First-principles data

At the DFT (PBEsol) level, GaNb3N4 (space group Pm-3m) (wavelength: 800, thickness: 10) shows a lowest principal plasma energy of 8.19 eV, a principal plasma energy ratio ħω_p,mid/ħω_p,max of 1, an optical reflectivity at a wavelength of 800 nm of 91 %, a −ε_1/ε_2 at 800 nm of 3.13, a perceptual lightness L* of 94 and a colour coordinate a* of -4.